Hg₃Li₄Sb (space group I4/mmm, no. 139); r²SCAN+rVV10; relative mass increase Δm/m_0 for the first Mg uptake step: 1.3 %
Al₃O₂Sc₉ (space group P3̄m1, no. 164); r2SCAN; relative mass increase Δm/m_0 for the first Mg uptake step: 9.4 %
NTiZr₃ (space group P2₁/m, no. 11); r2SCAN; relative mass increase Δm/m_0 for the first Mg uptake step: 10.9 %
O₃Sr₂Y (space group Immm, no. 71); r2SCAN; relative mass increase Δm/m_0 for the first Mg uptake step: 7.8 %